Q: What does transition-state theory on r2SCAN+rVV10 give for the reaction O-Zr(C5H5)(NMe2)2* + H2O + H2O → O-Zr(C5H5)(NMe2)(OH)* + HNMe2 + H2O (co-reactant's ligand exchange; following O-H* + ZrCp(NMe2)3 → O-Zr(C5H5)(NMe2)2* + HNMe2; the grafted Zr is bonded to one O of the surface) on hydroxylated α-cristobalite SiO₂(101) with 4.9 single silanols per nm² (1.63 nm² cell) (remark: this method missed its lab check on barriers; a higher saddle may lie on the way; the products lie above the transition state)?
A: The log10 k (s⁻¹) for barrier crossing from the adsorbed state, 100 °C is 5.5, the log10 k (s⁻¹) for barrier crossing from the adsorbed state, 200 °C is 7.1, the log10 k (s⁻¹) for barrier crossing from the adsorbed state, 300 °C is 8.2 and the log10 k (s⁻¹) for barrier crossing from the adsorbed state, 400 °C is 9.0.

Q: What does transition-state theory on r2SCAN+rVV10 give for the reaction GeCl2(g) + Cl* → GeCl3* (insertion in a surface bond) at a surface Si atom on Cl/Si(001)-(2×1) surface (2.36 nm² cell) (remark: not checked against measurements)?
A: The log10 k for the surface reaction of the adsorbed reactant (k in s⁻¹, 800 °C) is 7.7 and the log10 k for the surface reaction of the adsorbed reactant (k in s⁻¹, 1000 °C) is 8.3.

Q: What does transition-state theory on r2SCAN+rVV10 give for the reaction SiH4(g) → SiH3* + H* (dissociative adsorption) at two bonded surface atoms (bare Ge and bare Ge) on hydrogen-passivated silicon (110) surface outside the reaction site (1.25 nm² cell) (remark: this method missed its lab check on barriers)?
A: The log10 k (s⁻¹) for barrier crossing from the adsorbed state, 800 °C is 8.6.